Calculated properties

We ran r2SCAN+rVV10 on perovskite-phase CaTiO3 with C occupying 1 of the Ti sites in 8 formula units (stress-free, space group P1, pseudocubic axes a ≤ b ≤ c) (remark: not checked against measurements; includes local shifts around the defects) and found that its mean polar displacement of Ti along a is 0.029 Å, its mean polar displacement of Ti along b is 0.032 Å and its mean polar displacement of Ti along c is 0.078 Å.
When Gd on Ga's site in β-Ga2O3 (C2/m) (octahedral Ga site, neutral, 1e20 defects/cm³) is calculated with r2SCAN + T-matrix and Boltzmann transport (remark: this method missed its lab check), the mean phonon-defect scattering rate from the force-constant change alone (1.5 THz) is 3.2 ns⁻¹, the mean phonon-defect scattering rate from the force-constant change alone (2 THz) is 24 ns⁻¹, the mean phonon-defect scattering rate from the force-constant change alone (3 THz) is 73 ns⁻¹, the mean phonon-defect scattering rate from the force-constant change alone (4 THz) is 72 ns⁻¹ and the mean phonon-defect scattering rate from the force-constant change alone (6 THz) is 54 ns⁻¹.
When the Y–F complex (YGe–FO) in α-quartz germania (P3121) (in its lowest form at each charge) is calculated with DD-r2SCAN (remark: the supercell may bias an open shell's anisotropy; not checked against measurements), the slope of the formation energy with tensile biaxial strain in the (001) plane (charge +1, Fermi level at the valence band top) is -68 meV/%, the slope of the formation energy with tensile strain under uniaxial stress along [100] (charge +1, Fermi level at the valence band top, minimum over orientations) is -56 meV/% and the slope of the formation energy with tensile strain under uniaxial stress along [100] (charge +1, Fermi level at the valence band top, maximum over orientations) is 22 meV/%.
We ran DD-RSH-CAM on a substitutional Au impurity at the Mo site (AuMo) in 3R-molybdenum disulphide (remark: spin-orbit coupling matters here, and is left out; less sure for a partly filled d or f shell; a charge may not be stable) and found that its transition level above valence band (-1/-2) is 1.11 eV and its transition level below conduction band (-1/-2) is 0.21 eV.
When an ordered monolayer of the phosphonic acid C6H7O3P (R-PO(OH)2 → RPO3H* + ½ H2, R = phenyl) on clean ZrN(100) (3.82 molecules per nm², 2 per cell) is calculated with optB88-vdW on rev-vdW-DF2 geometries (remark: not checked against measurements; noisy by about 0.05 eV), the work function of the uncoated surface is 2.70 eV.
We ran r2SCAN+rVV10 on Ruddlesden-Popper Sr4Ti3O10 with 4 Sr replaced by Pb per 2 formula units (lowest arrangement found, stress-free, space group P1) (remark: not checked against measurements; its symmetry isn't settled) and found that its share of O in the valence band edge is 0.76, its share of Pb in the valence band edge is 0.22, its share of Ti in the conduction band edge is 0.90 and its share of O in the conduction band edge is 0.08.
When a C atom (bonded to 3 H and Al; one of 2 alike) of intact adsorbed AlMe2(OiPr) on (111) surface of TiN with a full NH overlayer where the next nitrogen layer would lie (coverage 1.08 per nm²) is calculated with PBEsol ΔSCF on r2SCAN+rVV10 geometries (remark: its lab check passed, but had no case like this; an idealized termination; the hole is probably overscreened in this small cell), the core-level C 1s binding energy (from the Fermi level, calibrated to one measured line) is 283.96 eV.
We ran optB88-vdW//rev-vdW-DF2 on the reaction CH3CH(CH3)NCHCH3* → CH3CH(CH3)NCCH3* + H* on Al/Cu-terminated θ-CuAl2(101) (remark: not checked against measurements) and found that its reaction energy (each species adsorbed separately) is 0.10 eV.
When an O atom (bonded to 3 Ga; 3.25 Å from the defect) at interstitial H (charge -1; as a hydroxyl; nearest metals Zn at 2.3 Å, Ga at 2.3 Å, Ga at 2.4 Å, Ga at 2.7 Å and Ga at 3.0 Å) in amorphous ternary oxide containing gallium and zinc in a mole ratio of 5 to 1 is calculated with HSE06 on r2SCAN geometries (remark: such values missed their lab check; a learned potential made the glass; metals trap two of the electrons; includes a lasting rearrangement of the glass), the quadrupole coupling C_Q of ¹⁷O is 5.53 MHz.
When the vacancy–C complex (VO–CAl) in α-aluminum oxide (net spin 1 μB at charge +2 and 0 μB at charge +1) is calculated with HISS + one-dimensional multiphonon theory with HSE06 coupling (remark: one charge is never the lowest (negative U); a lower electronic state was found; one vibration describes it poorly; other routes probably dominate; depends on where the coupling is taken; such values missed their lab check badly, and real capture can be far faster), the direct multiphonon capture cross-section at 300 K (electron capture at charge +2) is 2.5e-22 cm².
When the reaction Pt(CH3)3(Cp)* → Pt(CH2)(CH3)2(Cp)* + H* on Si-terminated PtSi(011) (axes b < a < c) precovered with 17.7 Pt per nm² (1.58 nm² cell) is calculated with harmonic transition-state theory on optB88-vdW//rev-vdW-DF2 (remark: the same calculation in rev-vdW-DF2 missed its lab check on clean surfaces' barriers; an adsorbed state may be short-lived; the barrier may be far too high, as the path may not begin at the reactant's lowest pose; may be too fast, as any rise to the separated fragments isn't counted), the log10 of the forward rate constant in s⁻¹ (200 °C) is 6.4, the log10 of the forward rate constant in s⁻¹ (300 °C) is 7.7 and the log10 of the forward rate constant in s⁻¹ (400 °C) is 8.5.
We ran r2SCAN on r2SCAN+rVV10 geometries on a C atom (in C4H10Ga; bonded to 3 H and C; one of 2 alike) of reacted GaEt3 (split into C4H10Ga (on Ge) and C2H5 (on Ge)) on unpassivated germanium (100) in the p(2×2) tilted-dimer structure (coverage 0.78 per nm²) (remark: other products may be lower) and found that its Bader charge of C (ground state) is 0.09 e, its Bader charge of C (with the core hole, counting its charge) is -1.08 e, its adsorbate's gain of Bader electrons with the core hole (which overstates the charge transfer) is 0.25 and its range of the initial-state C 1s shifts over the like atoms (highest less lowest) is 0.06 eV.
We ran hybrid DFT (HSE06) on the Ga–C complex (GaZr–CO) in baddeleyite (zirconium dioxide) (charge 0, spin 1/2, on the O site with 3 Zr at a mean 2.09 Å, about C1 symmetry, nucleus: Zr with 7 O at 2.05 to 2.30 Å and 1 C at 2.76 Å, 2.76 Å from the atom with the most spin) (remark: this charge is never the stable one; the isotropic part is numerically unsure by about 3 MHz; the isotropic part lacks core polarization) and found that its principal ⁹¹Zr hyperfine value (smallest in size) is 6.49 MHz, its principal ⁹¹Zr hyperfine value (middle in size) is 13.8 MHz and its principal ⁹¹Zr hyperfine value (largest in size) is 14.8 MHz.
When the MoF6 → SiHCl3 → H2 thermal ALD cycle for MoSi2 on Si-terminated hex-MoSi2(10-11) (doses: 10 Pa for 2 s then 100 Pa for 10 s then 100 Pa for 10 s, with 5 s purges) is calculated with a mean-field microkinetic model on optB88-vdW//rev-vdW-DF2 (worse than guessing on published processes) (remark: this model missed its lab check; saturation is unsure, as dense layers rebuild the surface; no growth of MoSi2; that may be false, as this functional puts deposition too far uphill), the net Mo growth per cycle (100 °C) is 0.00 atoms/nm², the net Si growth per cycle (100 °C) is 0.00 atoms/nm², the net Mo growth per cycle (200 °C) is 0.00 atoms/nm² and the net Si growth per cycle (200 °C) is 0.00 atoms/nm².
We ran RPBE ΔSCF on r2SCAN+rVV10 geometries on a Cl atom (bonded to Ge; 2.1 Å above the adsorbate-free surface's top heavy atom; one of 2 alike) of intact adsorbed GeCl4 on Ir(111)-(2×2)-O (θ = 1/4, fcc sites) (coverage 0.98 per nm²) (remark: not checked against measurements; at best metastable, as a reacted form is lower) and found that its core-level Cl 2p3/2 binding-energy shift (relative to Cl bonded to Ge in gaseous GeCl4, after adding the adsorbate-free surface's work function) is -2.66 eV.
We ran hybrid DFT (HSE06) on a substitutional Au impurity at the Zr site (AuZr) in zircon (ZrSiO4) (with the pure elements as reservoirs) (remark: a hybrid suits this metal reservoir poorly; not checked against measurements) and found that its formation energy with Fermi level in mid gap is 13.20 eV, its most stable charge with Fermi level in mid gap is -2 e, its formation energy with Fermi level at valence band top (charge +3) is 13.87 eV, its formation energy with Fermi level at valence band top (charge +2) is 14.11 eV, its formation energy with Fermi level at valence band top (charge +1) is 14.74 eV and its formation energy with Fermi level at valence band top (charge 0) is 15.43 eV.
We ran DFT (r2SCAN) on an O atom (bonded to 1 In, 2 Ga and 1 Zn; 3.36 Å from the defect) at an O vacancy holding one H (charge -1; as H on metal; the missing O was bonded to 1 In, 1 Ga and 1 Zn; nearest metals In at 1.8 Å, Zn at 2.1 Å, Ga at 2.3 Å, In at 3.2 Å and In at 3.3 Å) in In-Ga-Zn oxide (amorphous, 2:3:1 metal atomic ratio) (remark: such values missed their lab check; a learned potential made the glass; it may ionize in a larger cell; metals trap two of the electrons, and in HSE06 such forms are almost never as stable as charge +1; includes a lasting rearrangement of the glass; the sign means little, as η is near 1) and found that its quadrupole coupling C_Q of ¹⁷O is 2.97 MHz and its field-gradient asymmetry η is 0.98.
When the aqueous equilibrium [Ge(OH)6]²⁻ + C6H5NO2 ⇌ [Ge(C6H4NO2)(OH)5]²⁻ + H2O (ligand, in any protonation state: picolinate) is calculated with LC-ωPBE-D3(BJ)/SMD//B3LYP-D4 with no outer waters (remark: not checked against measurements, and ωB97M-V/SMD's mean absolute error on binding constants is 9.3 log units), the log10 of the equilibrium constant at 25 °C is 5.6.
We ran PBE0-D4//rev-vdW-DF2 on solid Nd(ptac)3(bipy) (molecular crystal, space group P-1, 2 formula units per primitive cell) (remark: the same calculation in rev-vdW-DF2 missed its lab check on differences between like compounds) and found that its static sublimation energy (no vibrations) is 186.5 kJ/mol, its sublimation enthalpy at 298 K (estimated as the static energy minus 2RT) is 181.6 kJ/mol and its D4 dispersion part of the static sublimation energy is 189.9 kJ/mol.
We ran CCSD(T)//ωB97X-D3(BJ) on gaseous InMe3(SMe2) (name: (dimethyl sulfide)trimethylindium) (remark: not checked against measurements) and found that its vertical ionization energy is 8.50 eV and its adiabatic ionization energy is 7.48 eV.
When the aqueous cleavage of the Ge-O bond of Ge(GeH3)3-OGeH3 (a cluster model of germanium's native oxide) by H2O2 (keeping its O-O bond) (3 further explicit waters, etchant at 1 mol/L, direct path with no adduct) is calculated with LC-ωPBE-D3(BJ)/SMD//B3LYP-D4 (remark: this method missed its lab check), the Gibbs energy of the reactant complex relative to the separated reactants (25 °C) is 16.6 kJ/mol and the Gibbs energy of the product complex relative to the separated reactants (25 °C) is 27.4 kJ/mol.
We ran DFT (r2SCAN) on atomic Rh incorporated interstitially in silicon-rich a-SiN:H ([H] = 13 at.%) (charge +3, mean over cells' lowest sites) (remark: this method missed its lab check; the glass is a bond-switching model) and found that its distance from Rh to its nearest atom is 1.81 Å.
We ran LAK on r2SCAN geometries on GaSb (F-43m) with Te on 1.56% of the Sb sites (2.7×10²⁰ cm⁻³) (periodic array of neutral dopants, at the undoped r2SCAN+rVV10 lattice, no spin-orbit coupling) (remark: the same calculation in HSE06 missed its lab check; the sampled k-points may miss some valleys) and found that its rise of the absorption edge (undoped host with as many electrons in jellium) is 0.384 eV, its optical effective mass (undoped host with as many electrons in jellium) is 0.162 m_e and its unscreened plasma energy (undoped host with as many electrons in jellium) is 1.53 eV.
We ran LAK on r2SCAN geometries on an H atom (neighbours Ga at 1.56 Å (which has 3 O), Zn at 2.24 Å (3 O); nearest O at 2.64 and 2.70 Å) at an O vacancy holding one H (charge +1; as H on metal; the missing O was bonded to 2 Ga and 1 Zn; nearest metals Ga at 1.8 Å, Zn at 2.1 Å, Ga at 2.7 Å, Ga at 3.6 Å and Ga at 3.6 Å) in amorphous ternary oxide containing gallium and zinc in a mole ratio of 2 to 1 (remark: such values missed their lab check, which had only other elements; a learned potential made the glass) and found that its quadrupole coupling C_Q of ²H is 0.077 MHz and its field-gradient asymmetry η is 0.15.
We ran CCSD(T)//ωB97X-D3(BJ) on the gas-phase dissociation ZnEt2(NH3) → ZnEt(NH3) + C2H5 (remark: not checked against measurements) and found that its bond dissociation energy at 0 K is 3.00 eV.
When the Ta–Al complex (TaSn–AlSn) in rutile stannic oxide (P42/mnm) (charge +1, spin 1/2, about Cs symmetry, nucleus: O with 1 Al at 2.03 Å and 2 Sn at 2.21 to 2.25 Å, with the most spin) is calculated with DD-PBE0 on HSE06 geometries, the isotropic ¹⁷O hyperfine coupling a is -52.9 MHz, the axial ¹⁷O hyperfine coupling b (A∥ = a + 2b) is -128 MHz, the quadrupole coupling eQVzz/h of ¹⁷O is -12.9 MHz and the net spin on the atom (in its Voronoi cell) is 0.872 electrons.
We ran r2SCAN + transition-state theory with a kT/h prefactor on a Si dangling bond (three C back bonds) near the interface of SiO2 with the polar faces of 4H-SiC (0.8 Å into the 4H-SiC from interface 1, the Si face, (0001), of 4H-SiC against SiO2, total charge 0, reaction: Si• + H2S → Si-SH + H) (remark: one path at one site in one model; more than one step, with one saddle converged; not checked against measurements) and found that its log10 of the zero-point-corrected forward rate per second (at 125 °C) is -4.7 and its log10 of the zero-point-corrected forward rate per second (at 400 °C) is 2.7.
We ran ωB97X-D3(BJ) on the gas-phase protolysis MoHCp(CO)3 + HI → MoHI(CO)3 + CpH and found that its reaction entropy at 298 K and 1 bar is 47.5 J/(mol K) and its zero-point contribution to the reaction enthalpy is 7.8 kJ/mol.
When a surface Pt atom (bonded to 9 Pt, and to Cl of the adsorbate; level with the adsorbate-free surface's top heavy atom; one of 6 alike) beside the adsorbed product of the step SiH2Cl* → SiH2* + Cl* (earlier: SiH2Cl2 dissociates at its bond to Cl) on bare (111)-oriented platinum surface (coverage 0.94 per nm²) is calculated with RPBE ΔSCF on r2SCAN+rVV10 geometries (remark: its lab check passed, but had no case like this; the program warned about the relaxation's electronic state; the product may have lower forms), the core-level Pt 4f7/2 binding energy (from the Fermi level, calibrated to one measured line) is 70.94 eV and the core-level Pt 4f7/2 binding-energy shift (relative to the substrate's own line) is -0.12 eV.
When 6-atom zinc cluster on the (0001) surface of cobalt (lowest flat-lying form) is calculated with RPBE, the shortest Zn-Zn distance within the cluster is 2.65 Å, the shortest distance to a surface Co atom is 2.47 Å, the net Bader charge on the cluster is 0.47 e, the net Hirshfeld spin moment on the cluster is 0.0 μB and the adhesion energy against the free cluster frozen in this shape (positive if bound) is 6.12 eV.
We ran DFT (PBEsol) on tin-doped wurtzite ZnO (2.08% of the cation sites) with 2.08% compensating cation vacancies (stress-free, one quasi-random Zn46SnO48 cell, lowest unconstrained path found for polarization reversal in 48 formula units) (remark: not checked against measurements) and found that its switching barrier is 49.3 meV per formula unit.
When an F atom (bonded to 2 Ga of the surface) of reacted SF6 (split into F3S (with no bond to the surface) and 3 × F (on Ga)) on pristine GaAs(110) (coverage 0.74 per nm²) is calculated with HSE06 ΔSCF on r2SCAN+rVV10 geometries (remark: its lab check passed, but had no case like this; other products may be lower), the core-level F 1s binding energy (from the vacuum level of the adsorbate-free surface, calibrated to one measured line) is 689.51 eV.